Computed values

At the r2SCAN meta-GGA level, an In atom (bonded to 5 O; 2.62 Å from the defect) at an O vacancy holding two H (charge 0; as two H on metals; the missing O was bonded to 3 In and 1 Zn; nearest metals In at 1.8 Å, Zn at 2.0 Å, In at 2.2 Å, In at 2.6 Å and Ga at 3.5 Å) in amorphous InGaZnO4 (remark: not checked against measurements; a learned potential made the glass; includes a lasting rearrangement of the glass; with the core hole its sign may differ) shows a ΔEB(In 1s, initial state) with respect to the pristine-film In average of 0.32 eV and an In 1s binding energy shift in the initial-state approximation, relative to the same atom without the defect of -0.11 eV.
According to r2SCAN meta-GGA, an In atom (bonded to 5 O and 1 H; to 6 O without the defect; 2.10 Å from the defect) at an O vacancy holding one H (charge +1; as H on metal; the missing O was bonded to 2 In, 1 Ga and 1 Zn; nearest metals Zn at 1.8 Å, In at 2.0 Å, In at 2.1 Å, Ga at 2.8 Å and Ga at 3.5 Å) in a-InGaZnO (In:Ga:Zn = 3:1:2) (remark: not checked against measurements; a learned potential made the glass; without the cell's charged background, about 0.2 eV higher per unit of positive charge; with the core hole its sign may differ) has a ΔEB(In 1s, initial state) with respect to the pristine-film In average of 0.09 eV and an In 1s binding energy shift in the initial-state approximation, relative to the same atom without the defect of 0.22 eV.
According to r2SCAN meta-GGA, an In atom (bonded to 5 O; 2.81 Å from the defect) at interstitial H (charge +1; as a hydroxyl; nearest metals Zn at 2.4 Å, In at 2.4 Å, In at 2.7 Å, In at 2.8 Å and In at 3.0 Å) in a-InGaZnO (In:Ga:Zn = 4:2:3) (remark: not checked against measurements; a learned potential made the glass; without the cell's charged background, about 0.2 eV higher per unit of positive charge; with the core hole its sign may differ) has a ΔEB(In 1s, initial state) with respect to the pristine-film In average of 0.43 eV and an In 1s binding energy shift in the initial-state approximation, relative to the same atom without the defect of 0.29 eV.
At the r2SCAN meta-GGA level, an In atom (bonded to 5 O; 3.95 Å from the defect) at an O vacancy holding one H (charge +1; as H on metal; the missing O was bonded to 2 In and 2 Zn; nearest metals Zn at 2.0 Å, In at 2.3 Å, Zn at 2.4 Å, In at 2.5 Å and Zn at 2.9 Å) in amorphous In-Ga-Zn oxide (In:Ga:Zn = 5:1:6) (remark: not checked against measurements; a learned potential made the glass; without the cell's charged background, about 0.2 eV higher per unit of positive charge; with the core hole its sign may differ) shows a ΔEB(In 1s, initial state) with respect to the pristine-film In average of -0.32 eV and an In 1s binding energy shift in the initial-state approximation, relative to the same atom without the defect of 0.05 eV.
According to r2SCAN meta-GGA, an In atom (bonded to 6 O; to 5 O without the defect; 3.82 Å from the defect) at an O vacancy (charge 0; the missing O was bonded to 1 Ga and 3 Zn; nearest metals Zn at 1.4 Å, Zn at 1.6 Å, Zn at 2.0 Å, Ga at 2.5 Å and Zn at 2.9 Å) in a-InGaZnO (In:Ga:Zn = 1:3:6) (remark: not checked against measurements; a learned potential made the glass; with the core hole its sign may differ) has a ΔEB(In 1s, initial state) with respect to the pristine-film In average of -0.44 eV and an In 1s binding energy shift in the initial-state approximation, relative to the same atom without the defect of -0.14 eV.
According to r2SCAN meta-GGA, an In atom (bonded to 5 O; to 6 O without the defect; 3.03 Å from the defect) at interstitial H (charge -1; as H on metal; nearest metals In at 1.9 Å, In at 2.0 Å, In at 2.9 Å, In at 3.0 Å and In at 3.2 Å) in amorphous In2O3 (remark: not checked against measurements; a learned potential made the glass; usually not the lowest form at this charge; without the cell's charged background, about 0.2 eV higher per unit of positive charge; with the core hole its sign may differ) has a ΔEB(In 1s, initial state) with respect to the pristine-film In average of 0.13 eV and an In 1s binding energy shift in the initial-state approximation, relative to the same atom without the defect of 0.11 eV.
According to r2SCAN meta-GGA, an In atom (bonded to 6 O; 3.83 Å from the defect) at an O vacancy (charge +2; the missing O was bonded to 2 In and 1 Zn; nearest metals In at 2.5 Å, In at 2.5 Å, Zn at 2.6 Å, Ga at 2.7 Å and Ga at 3.4 Å) in a-InGaZnO (In:Ga:Zn = 2:1:1) (remark: not checked against measurements; a learned potential made the glass; without the cell's charged background, about 0.2 eV higher per unit of positive charge; with the core hole its sign may differ) has a ΔEB(In 1s, initial state) with respect to the pristine-film In average of -0.52 eV and an In 1s binding energy shift in the initial-state approximation, relative to the same atom without the defect of 0.09 eV.
According to r2SCAN meta-GGA, an In atom (bonded to 6 O; 2.37 Å from the defect) at an O vacancy holding one H (charge +1; as H on metal; the missing O was bonded to 1 In and 3 Ga; nearest metals Ga at 1.6 Å, Ga at 2.3 Å, In at 2.4 Å, Ga at 2.5 Å and Ga at 3.1 Å) in a-InGaZnO (In:Ga:Zn = 1:3:2) (remark: not checked against measurements; a learned potential made the glass; without the cell's charged background, about 0.2 eV higher per unit of positive charge; with the core hole its sign may differ) has a ΔEB(In 1s, initial state) with respect to the pristine-film In average of 0.18 eV and an In 1s binding energy shift in the initial-state approximation, relative to the same atom without the defect of 0.04 eV.
According to r2SCAN meta-GGA, an In atom (bonded to 5 O; to 6 O without the defect; 2.52 Å from the defect) at an O vacancy (charge 0; the missing O was bonded to 3 In; nearest metals In at 2.0 Å, Zn at 2.2 Å, In at 2.4 Å, In at 2.5 Å and In at 2.9 Å) in a-InGaZnO (In:Ga:Zn = 5:1:3) (remark: not checked against measurements; a learned potential made the glass; the structure isn't a minimum in HSE06; it may ionize in a larger cell; with the core hole its sign may differ) has a ΔEB(In 1s, initial state) with respect to the pristine-film In average of -0.25 eV and an In 1s binding energy shift in the initial-state approximation, relative to the same atom without the defect of -0.21 eV.
At the r2SCAN meta-GGA level, an In atom (neighbours O at 2.12, 2.12, 2.15, 2.30, 2.33 and 2.42 Å; nearest metal In at 3.18 Å; 2.7 Å from the defect) at interstitial H (charge +1; as a hydroxyl; nearest metals In at 2.6 Å, Zn at 2.6 Å, In at 2.7 Å, In at 2.8 Å and Ga at 3.2 Å) in a-InGaZnO (In:Ga:Zn = 4:1:1) (remark: not checked against measurements; a learned potential made the glass; without the cell's charged background, about 0.2 eV higher per unit of positive charge; with the core hole its sign may differ) shows a ΔEB(In 1s, initial state) with respect to the pristine-film In average of 0.60 eV and an In 1s binding energy shift in the initial-state approximation, relative to the same atom without the defect of 0.43 eV.
According to r2SCAN meta-GGA, an In atom (bonded to 6 O; to 5 O without the defect; 2.64 Å from the defect) at interstitial H (charge -1; as a hydroxyl; nearest metals Zn at 2.5 Å, In at 2.6 Å, In at 2.8 Å, In at 2.9 Å and In at 2.9 Å) in amorphous In-Zn-O with In:Zn = 5:1 (remark: not checked against measurements; a learned potential made the glass; it may ionize in a larger cell; metals trap two of the electrons, and in HSE06 such forms are almost never as stable as charge +1; includes a lasting rearrangement of the glass; without the cell's charged background, about 0.2 eV higher per unit of positive charge; with the core hole its sign may differ) has a ΔEB(In 1s, initial state) with respect to the pristine-film In average of -0.20 eV and an In 1s binding energy shift in the initial-state approximation, relative to the same atom without the defect of -0.36 eV.
At the r2SCAN meta-GGA level, an In atom (with a share of the trapped electrons; neighbours O at 2.15, 2.23 and 2.29 Å; nearest metal Zn at 2.72 Å; 3.75 Å from the defect) at interstitial H (charge -1; as a hydroxyl; nearest metals Zn at 2.5 Å, In at 2.6 Å, In at 2.7 Å, In at 3.4 Å and In at 3.6 Å) in a-InGaZnO (In:Ga:Zn = 10:1:1) (remark: not checked against measurements; a learned potential made the glass; it may ionize in a larger cell; metals trap two of the electrons, and in HSE06 such forms are almost never as stable as charge +1; includes a lasting rearrangement of the glass; without the cell's charged background, about 0.2 eV higher per unit of positive charge; with the core hole its sign may differ) shows a ΔEB(In 1s, initial state) with respect to the pristine-film In average of 0.31 eV and an In 1s binding energy shift in the initial-state approximation, relative to the same atom without the defect of -0.07 eV.
According to r2SCAN meta-GGA, an In atom (bonded to 5 O; to 6 O without the defect; 2.99 Å from the defect) at interstitial H (charge -1; as a hydroxyl; nearest metals Ga at 2.3 Å, In at 2.5 Å, In at 2.5 Å, In at 2.8 Å and Ga at 2.9 Å) in a-InGaZnO (In:Ga:Zn = 3:1:1) (remark: not checked against measurements; a learned potential made the glass; it may ionize in a larger cell; metals trap two of the electrons, and in HSE06 such forms are almost never as stable as charge +1; includes a lasting rearrangement of the glass; without the cell's charged background, about 0.2 eV higher per unit of positive charge; with the core hole its sign may differ) has a ΔEB(In 1s, initial state) with respect to the pristine-film In average of -0.08 eV and an In 1s binding energy shift in the initial-state approximation, relative to the same atom without the defect of -0.14 eV.